| crystal | space group | system | theory | remark | result |
|---|---|---|---|---|---|
| In₈CuCoPd₂ | I4/mmm, no. 139 | - | LDA | - | mean density of states in a window of roughly ±0.4 eV centred on EF 0.440 states/eV per atom |
| Co₅RhRu₃ | Fmm2, no. 42 | - | r2SCAN | - | magnetic moment 1.23 μB/atom |
| AlZr₃S | Cmcm, no. 63 | - | vdW-DF-cx | - | mean density of states in a window of roughly ±0.4 eV centred on EF 0.699 states/eV per atom |
| NbRbFr₂Te₄ | I-42m, no. 121 | - | PET-MAD-S 1.6 (machine-learned potential) | - | atomic volume 48.2 Å³ per atom |
| ZrSc₅N₆ | C2/m, no. 12 | - | vdW-DF-C09 | - | mean density of states in a window of roughly ±0.4 eV centred on EF 0.129 states/eV per atom |
| In₄SnMgS₈ | R3m, no. 160 | neutral S vacancy (V_{S}) (next to 4 In), 28-atom cell, from the pure elements | HSE06 | doubtful: it includes the strain energy of another functional's geometry | E_form 2.06 eV |
| MoNbTa₂S₈ | Pmm2, no. 25 | - | r2SCAN+D3(BJ) | - | mean density of states in a window of roughly ±0.4 eV centred on EF 0.514 states/eV per atom |
| CuCo₇ (100) surface | Imm2, no. 44 | 4.9 Å film | LDA | - | workfunction 4.31 eV |